Within r²SCAN, N impurity at the Sigma 3 (111) symmetric tilt boundary about [1-10] in bcc W (1 solute atom per 0.70 nm²) (remark: this method missed its lab check) is found to have a lowest segregation energy, referenced to an interstitial site in bulk W (negative values favour segregation) of -3.28 eV.